First-principles data

crystal	space group	functional	remark	ΔE$_{mix}$ vs. C2/m Ti$_{4}$AlSb and C2/m Ti$_{4}$AlBi [meV per atom]
Ti8Al2BiSb	P-1	revTPSS	doubtful: it includes the strain energy of another functional's geometry	1.872